At the r2SCAN meta-GGA level, oxygen vacancy occupied by one hydrogen atom in amorphous InGaZnO4 (quench rate 270 K/ps) (H sitting 1.56 Å from the Ga it is bonded to, first O neighbour of H at 2.76 Å, defect in the 0 charge state) (remark: a learned potential made the glass) shows a net charge on H by Bader partitioning of -0.41 e.